| crystal | symmetry | system | method | remark | result |
|---|---|---|---|---|---|
| clean (111) surface of copper | - | surface Cu atom (bonded to H and 9 Cu, and to Ge of the adsorbate; 0.1 Å above the adsorbate-free surface's top heavy atom; one of 2 alike) beside reacted Ge2H6 (split into Ge2H5 (on Cu) and H (on Cu)), coverage 1.14 × 10¹⁴ cm⁻² | r2SCAN on r2SCAN+rVV10 geometries | other products may be lower | net Bader charge of the copper atom in the ground state 0.07 e; atoms-in-molecules (AIM) charge on Cu with the core vacancy present and its charge counted 0.59 e; range (max − min) of Cu 2p3/2 shifts over like atoms in the initial-state approximation 0.07 eV |
| isolated Cu atom on free-standing monolayer h-BN with a four-atom hole (one N and its 3 neighbours) passivated by one H on each of its 6 rim atoms | - | relaxed adsorption geometry | r2SCAN+rVV10 | - | Q_B(Cu) 0.01 e; Hirshfeld spin population of Cu, N↑ − N↓ 0.76 μB; net spin magnetization 1 μB; closest Cu–N distance 2.12 Å; closest Cu–B distance 2.37 Å |
| interstitial Cu solute atom in organically modified silicate glass (SiCOH) with two methyl groups to every three Si | - | q = 0, mean over supercells | r²SCAN | the glass is a bond-switching model; charge or spin leaves the guest in some cells | QTAIM charge of Cu at the transition state of migration 0.28 e; net spin moment at the transition state of migration 1 μB; distance between Cu and the closest neighboring atom in the activated state of migration 1.60 Å; deformation energy of the glass at the diffusion transition state 3.67 eV |
| vanadium nitride | P-6m2, No. 187 | copper interstitial defect (Cu_i) | r²SCAN | - | net Bader charge of copper 0.05 e; Cu magnetic moment 0.0 μB; trace of the relaxation volume tensor 15.4 Å³; nearest Cu–N separation 1.77 Å; nearest Cu–V separation 2.21 Å |
| interstitial Cu in amorphous Ru70Ta30 | - | seeded in the largest open-volume sites and relaxed, site-averaged | r²SCAN | a learned potential made the glass | net atomic charge of Cu from Bader analysis, saddle point of the easiest hop -0.21 e; Bader atomic volume of Cu at the saddle point of the lowest-barrier jump 11.9 Å³; magnetic moment of Cu at the saddle point of the jump with the lowest migration barrier 0.0 μB; d_NN(Cu) at the saddle point of the lowest-barrier hop 2.40 Å |
| zirconium nitride | Fm-3m, No. 225 | vacancy-mediated copper diffusion, substituting for Zr, as a complex with a vacant Zr site | r²SCAN | - | QTAIM (Bader) net atomic charge of Cu at the saddle point 0.51 e; μ(Cu) at the transition state 0.0 μB; relaxation volume at the saddle point 1.1 Å³; nearest copper-nitrogen distance at the transition state 2.00 Å |
| Cu adatom on a free-standing 1H-MoS2 monolayer with a single top-side S vacancy, biaxially stretched by 2% | - | landing site when arriving from above | r2SCAN+rVV10 | - | Q_B(Cu) 0.08 e; Hirshfeld spin population of Cu, N↑ − N↓ 0.11 μB; net spin magnetization 1 μB; closest Cu–Mo distance 2.59 Å |
| ZnTe | F-43m | interstitial Cu at the coherent twin boundary on (111), a rotation twin, charge +1 | r²SCAN | - | Bader charge of Cu at the lowest-energy site in the fault 0.19 e; d_NN(Cu), lowest-energy fault site 2.502 Å; Bader charge of Cu far from the fault 0.21 e; nearest-neighbor distance of Cu far from the fault 2.591 Å |
| AlCTi2 | P6_3/mmc, No. 194 | copper interstitial defect (Cu_i) | r²SCAN | - | net Bader charge of copper -2.40 e; Cu magnetic moment 0.0 μB; trace of the relaxation volume tensor 8.1 Å³; nearest Cu–Al separation 2.23 Å; nearest Cu–Ti separation 2.85 Å |
| Ti2CN | I41/amd | Cu migration by the interstitial mechanism, an ordered alloy | r²SCAN | - | QTAIM charge of Cu in the ground-state configuration 0.34 e; Cu magnetic moment in the lowest-energy configuration 0.0 μB; ΔV_rel (ground state) 17.3 Å³; shortest Cu-N distance in the lowest-energy state 1.93 Å; shortest Cu-C distance in the lowest-energy state 1.94 Å; shortest Cu-Ti distance in the lowest-energy state 2.18 Å |
| AlNTi2 | P6_3/mmc, No. 194 | copper substitutional on titanium (Cu_Ti) | r²SCAN | - | net Bader charge of copper -0.70 e; Cu magnetic moment 0.0 μB; trace of the relaxation volume tensor 0.0 Å³; nearest Cu–N separation 2.42 Å; nearest Cu–Al separation 2.51 Å; nearest Cu–Ti separation 2.98 Å |
| zinc oxide | P6_3mc, No. 186 | substitutional Cu on the Zn site at the (11-20) prismatic stacking fault, fault vector 1/2[1-101], defect charge q = -1 | r²SCAN | the charge may not stay on the guest | Q_Bader(Cu), site nearest the fault plane 0.69 e; shortest interatomic distance from Cu at the site adjacent to the fault plane (closest site) 1.888 Å; Bader charge of Cu far from the fault 0.84 e; nearest-neighbor distance of Cu far from the fault 2.005 Å |